Calculations on indium antimonate (space group P2_1/c) with r2SCAN yield a Pugh's ratio B/G of 2.09, a longitudinal wave velocity of 6.76 km s⁻¹, a transverse sound velocity of 3.65 km s⁻¹, an average elastic wave velocity vm of 4.07 km s⁻¹, a Debye characteristic temperature of 526 K and a minimum lattice thermal conductivity κ_min of 1.5 W/m-K.
With r2SCAN, we obtain for NdZn2 (space group Imma) (remark: metallic, and in good metals electrons carry most of the heat) a Pugh's ratio B/G of 2.27, a longitudinal wave velocity of 3.58 km s⁻¹, a transverse sound velocity of 1.88 km s⁻¹, an average elastic wave velocity vm of 2.11 km s⁻¹, a Debye characteristic temperature of 227 K and a minimum lattice thermal conductivity κ_min of 0.53 W/m-K.
With r2SCAN, we obtain for AuNbTi2 (space group P4/mmm) (remark: metallic, and in good metals electrons carry most of the heat) a Pugh's ratio B/G of 3.24, a longitudinal wave velocity of 4.73 km s⁻¹, a transverse sound velocity of 2.21 km s⁻¹, an average elastic wave velocity vm of 2.49 km s⁻¹, a Debye characteristic temperature of 288 K and a minimum lattice thermal conductivity κ_min of 0.77 W/m-K.
With r2SCAN, we obtain for Mn2Al (space group I4/mmm) (remark: metallic, and in good metals electrons carry most of the heat) a Pugh's ratio B/G of 1.14, a longitudinal wave velocity of 5.80 km s⁻¹, a transverse sound velocity of 3.69 km s⁻¹, an average elastic wave velocity vm of 4.06 km s⁻¹, a Debye characteristic temperature of 507 K and a minimum lattice thermal conductivity κ_min of 1.3 W/m-K.